When Ni2TiO4 (Cmmm) is calculated with r²SCAN, the magnetic moment is 0.00 μ_B/atom.

We ran r2SCAN+U on monoclinic LaAc<sub>3</sub>Fe<sub>4</sub>O<sub>12</sub> (C2/m) and found that its magnetic moment is 0.00 μ_B/atom.

We ran r2SCAN+rVV10 on CdPdCl6 (R3) and found that its magnetic moment is 0.00 μ_B/atom.

When F2 Lu1 Se2 Y1 (Immm) is calculated with r²SCAN, the magnetic moment is 0.00 μ_B/atom.

We ran optB86b-vdW on trigonal LiRhSe<sub>2</sub> (P-3m1) and found that its magnetic moment is 0.00 μ_B/atom.

When SrNiN (Cmcm) is calculated with r2SCAN+rVV10, the magnetic moment is 0.00 μ_B/atom.

We ran HSE06 on corundum-type lutetium sulfide and found that its magnetic moment is 0.00 μ_B/atom.

We ran r2SCAN+U on monoclinic LiCo<sub>3</sub>Ge<sub>2</sub>O<sub>8</sub> (C2/m) and found that its magnetic moment is 0.00 μ_B/atom.

When tetragonal AgLaF<sub>4</sub> (I4/mcm) is calculated with r²SCAN, the magnetic moment is 0.00 μ_B/atom.

When trigonal Ge<sub>2</sub>As<sub>4</sub>Te<sub>3</sub> (P-3m1) is calculated with r2SCAN+D4, the magnetic moment is 0.00 μ_B/atom.

We ran r2SCAN+rVV10 on tetragonal TiOsP (P4/nmm) and found that its magnetic moment is 0.00 μ_B/atom.

When KPtAu (Cmcm) is calculated with r²SCAN, the magnetic moment is 0.00 μ_B/atom.

We ran r2SCAN+rVV10 on orthorhombic Ba<sub>3</sub>Mn<sub>9</sub>Sb<sub>2</sub>As<sub>6</sub> (Imm2) and found that its magnetic moment is 0.25 μ_B/atom.

When tetragonal CrTiSbO<sub>6</sub> (P4<sub>2</sub>nm) is calculated with r2SCAN+U, the magnetic moment is 0.00 μ_B/atom.

We ran r²SCAN on monoclinic Mn<sub>5</sub>C<sub>2</sub> (C2/c) and found that its magnetic moment is 0.18 μ_B/atom.

We ran r2SCAN+D4 on rhombohedral RhTe<sub>6</sub>Cl<sub>3</sub> (R-3c) and found that its magnetic moment is 0.00 μ_B/atom.

When ScNbI6 (P2/m) is calculated with r2SCAN+D4, the magnetic moment is 0.00 μ_B/atom.

We ran PBE+U on orthorhombic SnVCl<sub>4</sub> (I2<sub>1</sub>2<sub>1</sub>2<sub>1</sub>) and found that its magnetic moment is 0.00 μ_B/atom.

We ran rev-vdW-DF2 on cubic Dy<sub>2</sub>RuGa<sub>6</sub> (Fm-3m) (remark: 4f moments left out) and found that its magnetic moment is 0.00 μ_B/atom.

When monoclinic LaY<sub>2</sub>GaO<sub>6</sub> (P2<sub>1</sub>) is calculated with r²SCAN, the magnetic moment is 0.00 μ_B/atom.

When orthorhombic AgBiHf<sub>2</sub>O<sub>6</sub> (Pmc2<sub>1</sub>) is calculated with r²SCAN, the magnetic moment is 0.00 μ_B/atom.

When cubic FeBe<sub>4</sub>Zn (F-43m) is calculated with r²SCAN, the magnetic moment is 0.00 μ_B/atom.

We ran r²SCAN on orthorhombic Rb<sub>3</sub>Au<sub>2</sub>Br (Cmmm) and found that its magnetic moment is 0.00 μ_B/atom.

When orthorhombic iridium trioxide (IrO<sub>3</sub>) (Pnma) is calculated with r2SCAN+rVV10, the magnetic moment is 0.00 μ_B/atom.

When MgGa2Se4 (I-4) is calculated with r2SCAN+rVV10, the magnetic moment is 0.00 μ_B/atom.

When orthorhombic Sc<sub>2</sub>Zr<sub>2</sub>O<sub>7</sub> (Cmm2) is calculated with r²SCAN, the magnetic moment is 0.00 μ_B/atom.

When trigonal TiVS<sub>2</sub> (P-3m1) is calculated with PBE, the magnetic moment is 0.00 μ_B/atom.

When tetragonal SrCu<sub>2</sub>Si<sub>2</sub> (I4/mmm) is calculated with PBE, the magnetic moment is 0.00 μ_B/atom.

We ran PBEsol on tetragonal NdThOs<sub>3</sub>Si<sub>3</sub> (P4/nmm) (remark: 4f moments left out) and found that its magnetic moment is 0.00 μ_B/atom.

We ran r2SCAN+rVV10 on orthorhombic CsYZnTe<sub>3</sub> (Cmcm) and found that its magnetic moment is 0.00 μ_B/atom.

We ran HSEsol on rhombohedral cesium silver bismuth bromide (Cs<sub>2</sub>AgBiBr<sub>6</sub>) (R-3m) and found that its magnetic moment is 0.00 μ_B/atom.

When trigonal CdInO<sub>2</sub>Cl (P-3m1) is calculated with rev-vdW-DF2, the magnetic moment is 0.00 μ_B/atom.